- baddeleyite-type HfO$_2$, Se atom occupying an O lattice site (Se$_{\mathrm{O}}$), on the O site with 4 Hf neighbours at a mean 2.20 Å, net spin 1 μB at charge +5 and 0 μB at charge +4: HSE06 (remark: it has rearranged away from the named sites; one charge is never the lowest (negative U); an unsure charge correction; such values missed their lab check) relaxation energy (charge +5, from the geometry of charge +4) 0.80 eV, Huang Rhys factor (charge +5, from the geometry of charge +4) 23, effective phonon energy (charge +5, along the +5/+4 configuration coordinate) 26 meV, relaxation energy (charge +4, from the geometry of charge +5) 0.95 eV, Huang Rhys factor (charge +4, from the geometry of charge +5) 27, effective phonon energy (charge +4, along the +5/+4 configuration coordinate) 29 meV